According to DFT-r2SCAN, Sr4CdHgAs4 (Cm, No. 8) (under biaxial strain of -0.5% in the (001) plane) has an E_strain of 0.404 meV atom⁻¹ and a ⟨σ∥⟩ (tension positive) of -0.449 GPa.

According to DFT-HSE06, Al2In2PAsSb2 (Cm) (-1% uniaxial strain along [100]) has a calculated band gap of 0.44 eV.